Within SG4, Nb2VGe6 (C222) is found to have a mean atomic volume of 15 Å^3/atom.

Within r2SCAN+rVV10, a (10-10)-oriented surface of Co5Ni (P-62m) (t_film = 3.7 Å) is found to have a work function Φ of 4.6 eV.

Neutral Ni on the Pd site (Ni_Pd) (next to 2 Ag, 2 Ni and 8 Pd) in Pd6NiAg (P4/mmm) (32-atom cell, chemical potentials of the pure elements) was studied in HSE06 (remark: doubtful: it includes the strain energy of another functional's geometry), where its defect formation enthalpy ΔH_f equals -1.0 eV.

Within HSE06, Gd incorporated on the Ba sublattice (Gd_Ba) in K2NiF4-type Ba2ZrO4 (on 1 of 10 sublattice sites) (remark: doubtful: it includes the strain energy of another functional's geometry) is found to have a ΔE_sub of 1.3 eV.

Within PBEsol+DMFT, CrAl2 (Cmcm) is found to have a largest lasting magnetic moment of any d shell in the paramagnetic regime of 1.793 μ_B and a max. instantaneous d moment of 2.599 μ_B.

A neutral Sn monovacancy (V_Sn) (site 2 of 2) in SnSiGe2 (C222) (supercell size: 24 atoms) was studied in HSE06, where its theoretical highest occupied to lowest unoccupied eigenvalue gap equals 0.000 eV.

Within rev-vdW-DF2, a neutral Al monovacancy (V_Al) (next to 5 Ag and 7 Al) in Ag3Al5 (P2/m) (32-atom cell, Ag-rich growth conditions) (remark: doubtful: it includes the strain energy of another functional's geometry) is found to have a defect formation enthalpy ΔH_f of 0.7 eV.

CsHgFCl2 (P21/m) was studied in DD-PBE0, where its theoretical largest eigenvalue gap in the neighborhood of the Fermi level equals 5.412 eV and its theoretical highest occupied to lowest unoccupied eigenvalue gap equals 5.412 eV.

Within r²SCAN, LaNiRhSn2 (P4/nmm) is found to have a theoretical VBM–CBM gap of 0.0 eV.

Within HSE06, Sb substituting for Se (site 2 of 2) in Pb2SeTe (P2/m) (1 in 6) is found to have a theoretical highest occupied to lowest unoccupied eigenvalue gap of 0.000 eV.

Cu incorporated on the Zn sublattice (Cu_Zn) (6-fold site) in dizinc titanate (P4_322) (on 1 of 8 sublattice sites) was studied in PBEsol, where its ΔE_sub equals 2.1 eV.

A neutral Te monovacancy (V_Te) in Pb3Se2Te (P2/m) (24-atom cell, chemical potentials of the pure elements) was studied in HSE06 (remark: doubtful: it includes the strain energy of another functional's geometry), where its defect formation enthalpy ΔH_f equals 2.1 eV.

Within HISS, CoPdSb2 (P-3m1) is found to have a theoretical VBM–CBM gap of 0.0 eV.

Within r²SCAN, MgBe2Zn2S5 (R3m) is found to have a mean atomic volume of 18 Å^3/atom.

Cs2SnPbSe6 (P1) was studied in r²SCAN, where its mean Pb–neighbor distance (5 nearest neighbors) equals 2.750 angstrom.

Within HSE06, MgCd3Se3Te (P3m1) is found to have a theoretical largest eigenvalue gap in the neighborhood of the Fermi level of 1.165 eV and a theoretical highest occupied to lowest unoccupied eigenvalue gap of 1.165 eV.